DFT results

We ran r2SCAN on an O atom (bonded to 1 In, 1 Ga and 1 Zn; 3.52 Å from the defect) at an O vacancy (charge +2; the missing O was bonded to 4 Zn; nearest metals Zn at 2.2 Å, Zn at 2.5 Å, Zn at 2.6 Å, Ga at 3.3 Å and Ga at 3.6 Å) in amorphous mixed oxide of indium, gallium and zinc in the atomic proportions 1:1:2 (remark: not checked against measurements; a learned potential made the glass; without the cell's charged background, about 0.2 eV higher per unit of positive charge; with the core hole its sign may differ) and found that its initial-state O 1s binding-energy shift (relative to its element's mean in the defect-free film) is 0.00 eV and its initial-state O 1s binding-energy shift (relative to the same atom without the defect) is 0.17 eV.
We ran r²SCAN+rVV10 on rescaled PBEsol geometries on the densely packed step exposing a triangular microfacet (step B) on the (111) facet of Pt (Fm$\bar{3}$m, #225) (single-layer height, without reconstruction) (remark: not checked against measurements; run without spin, though a magnetic state lies lower; fitted to a few narrow terraces) and found that its step-step repulsion coefficient A (in an energy per length of A/w² for terraces of width w) is 1944 meV Å.
We ran rev-vdW-DF2 on the surface reaction Ir(CH$_{2}$CHCH$_{2}$)$_{3}$(ads) → Ir(CH$_{2}$CHCH$_{2}$)$_{2}$(ads) + CH$_{2}$CHCH$_{2}$(ads) on NH-covered Ir(111) (3.7 NH per nm²) (supercell area of 1.61 nm²) (remark: counts from the reactant's rearranged layer; the top may be too high, as its layer is in a higher form than the reactant's; the search may have missed a lower arrangement of the layer; DFT didn't follow the whole path; the saddle is mainly another motion than the bond's breaking) and found that its Ir-C distance in the transition state (breaking bond) is 2.97 Å, its magnitude of the transition state's imaginary frequency (rigid slab) is 72 cm-1, its net Bader charge on the adsorbate in the transition state is -0.02 e and its zero-point correction to the forward barrier is -0.04 eV.
When La on Hf's site next to Sc on Hf's site in monoclinic HfO2 (P21/c) (charge -1, spin 1/2, about C1 symmetry, nucleus: O with 1 O at 2.11 Å, 3 Hf at 2.16 to 2.18 Å and 1 Sc at 2.63 Å, 2.11 Å from the atom with the most spin) is calculated with HSE06 (remark: this charge is never the stable one), the principal ¹⁷O hyperfine value (smallest in size) is -4.21 MHz, the principal ¹⁷O hyperfine value (middle in size) is -4.99 MHz, the principal ¹⁷O hyperfine value (largest in size) is -230 MHz and the core-polarization part of the isotropic ¹⁷O hyperfine coupling is 64.2 MHz.
We ran harmonic transition-state theory on RPBE//rev-vdW-DF2 on the reaction NH3* + I* → NH2* + HI* on Al-terminated NiAl(100) (remark: no saddle, and the path may rise further) and found that its log10 of the forward rate constant in s⁻¹ (200 °C, per site at unit coverages) is -5.9, its log10 of the forward rate constant in s⁻¹ (300 °C, per site at unit coverages) is -2.4, its log10 of the forward rate constant in s⁻¹ (400 °C, per site at unit coverages) is 0.0 and its log10 of the backward rate constant in s⁻¹ (300 °C, per site at unit coverages) is 8.6.
When SiH$_{2}$OCH(CH$_{3}$)$_{2}$* → SiHOCH(CH$_{3}$)$_{2}$* + H* on the Si/Ti-terminated C54-TiSi$_{2}$(131) surface (lattice parameters a < b < c) is calculated with r²SCAN+rVV10//rev-vdW-DF2 (remark: the same calculation in rev-vdW-DF2 missed its lab check), the activation barrier from the adsorbed reactant is 0.78 eV.
We ran PBE0-D3(BJ)//ωB97X-D3(BJ) on an intermediate in the gas-phase ligand metathesis IrF$_{6}$ + In(CH$_{3}$)$_{3}$ → Ir(CH$_{3}$)F$_{5}$ + In(CH$_{3}$)$_{2}$F (multiplicity 4, sole reacting bonds old Ir-F and new In-F) (remark: not checked against measurements; strong spin-orbit coupling is left out) and found that its enthalpy at 298 K relative to the separated reactants is -184.0 kJ/mol.
When the reaction Si-O + H2 → Si-H + H-O of one molecule with one Si-O bond in amorphous Al2SiO5 (mean over 3 typical bonds) is calculated with rev-vdW-DF2 on r²SCAN+rVV10 geometries (remark: the same calculation in r2SCAN+rVV10 missed its lab check on reaction energies; a learned potential made the glass; the search is unsure in glasses with a metal; at some sites the attacked bond doesn't fully break), the reaction energy (from the free gas and the empty glass, negative if favourable) is 1.44 eV.
We ran PBEsol on r²SCAN+rVV10 geometries on a freestanding Hf$_{0.5}$Zr$_{0.5}$O$_{2}$ membrane with (101) faces and 6 cation layers, derived from the tetragonal P42/nmc polymorph (indexed on a 3.6 × 3.6 × 5.2 Å cell, Hf and Zr in alternate planes, bare, doped with 1 Y for Hf and 1 interstitial H per 45 Å² cell, dopants in the middle layers) (remark: not checked against measurements; the doped film is only metastable) and found that its solution energy (taking up bixbyite Y2O3 and H2O and giving off monoclinic HfO2) is 0.261 eV per Y and its magnitude of the change on doping in the vacuum-level step is 0.14 eV.
We ran r²SCAN+rVV10//rev-vdW-DF2 on SiH$_{2}$Cl$_{2}$* → SiH$_{2}$Cl* + Cl* over RuSi(110) in the CsCl structure type, Ru/Si-terminated, carrying 6.2 CO/nm² (supercell area of 0.97 nm²) (remark: the same calculation in rev-vdW-DF2 missed its lab check on clean surfaces' barriers) and found that its activation barrier from the adsorbed reactant is 1.00 eV, its energy of the transition state relative to the gas-phase reactant is -0.30 eV and its energy of the transition state less that on the clean surface, both relative to the gas is 0.57 eV.
When the reaction PH3(g) + Cl* → PH2* + HCl(g) (exchange with a surface group; the two bonds swap partners) at a surface Sn atom next to Ge on Cl-covered Ge(001)-2×1 (2.56 nm² cell) is calculated with ωB97M-V//r²SCAN+rVV10 (remark: not checked against measurements), the activation barrier (from the adsorbed state) is 0.83 eV, the transition-state energy (relative to the separated reactants) is 0.61 eV, the reverse barrier (from the adsorbed products) is 0.60 eV and the overall barrier (largest rise from any state to a later one, desorption included) is 0.83 eV.
When a bilayer of GaSe-type In2SeTe (Se-In-In-Te from the bottom) in AbbA CbbC stacking (stacking listed bottom to top, anions in uppercase) is calculated with r²SCAN+rVV10 (remark: not checked against measurements), the energy relative to AbbA BaaB stacking is -1.03 meV per unit cell, the electrostatic potential step (vacuum above minus below) is 503.3 mV and the electron transfer from the lower layer to the upper is 2.20 ×10¹² cm⁻².